DFT results

cubic niobium ditelluride [No. 227]
functional: r2SCAN+rVV10
bandwidth of hyperbolic dispersion: 0.00 eV
chroma in the L*a*b* color space: 10
lightness L*: 61
CIELAB a*: 4
CIE 1976 colour parameter b*: -10
smallest eigenvalue of the plasma frequency tensor: 3.00 eV

orthorhombic CaLuNi₂Ge₄ [No. 38]
functional: DFT-r2SCAN
bandwidth of hyperbolic dispersion: 0.00 eV
chroma in the L*a*b* color space: 2
lightness L*: 72
CIELAB a*: -1
CIE 1976 colour parameter b*: 2
smallest eigenvalue of the plasma frequency tensor: 3.62 eV

Ca2Pt2Ga [C2/c]
functional: DFT-r2SCAN
bandwidth of hyperbolic dispersion: 0.00 eV
chroma in the L*a*b* color space: 3
lightness L*: 77
CIELAB a*: -1
CIE 1976 colour parameter b*: 3
smallest eigenvalue of the plasma frequency tensor: 1.93 eV

YCu2Al [Fm-3m]
functional: DFT-r2SCAN
bandwidth of hyperbolic dispersion: 0.00 eV
chroma in the L*a*b* color space: 2
lightness L*: 74
CIELAB a*: 0.00
CIE 1976 colour parameter b*: 2
smallest eigenvalue of the plasma frequency tensor: 4.98 eV

rhombohedral HfBr [No. 166]
functional: DFT-r2SCAN
bandwidth of hyperbolic dispersion: 0.00 eV
chroma in the L*a*b* color space: 8
lightness L*: 64
CIELAB a*: 0.00
CIE 1976 colour parameter b*: -8
total solar absorptance of a smooth, flat surface: 68 %

cubic LiMg₂Au [No. 216]
functional: DFT-r2SCAN
bandwidth of hyperbolic dispersion: 0.00 eV
chroma in the L*a*b* color space: 12
lightness L*: 83
CIELAB a*: 6
CIE 1976 colour parameter b*: -10
smallest eigenvalue of the plasma frequency tensor: 7.59 eV

NbMo2Si6 [Fmmm]
functional: r2SCAN+rVV10
bandwidth of hyperbolic dispersion: 0.00 eV
chroma in the L*a*b* color space: 4
lightness L*: 75
CIELAB a*: -4
CIE 1976 colour parameter b*: -2
smallest eigenvalue of the plasma frequency tensor: 2.59 eV

trigonal palladium ditelluride [No. 164]
functional: DFT-r2SCAN
bandwidth of hyperbolic dispersion: 0.00 eV
chroma in the L*a*b* color space: 4
lightness L*: 90
CIELAB a*: -1
CIE 1976 colour parameter b*: 3
smallest eigenvalue of the plasma frequency tensor: 5.02 eV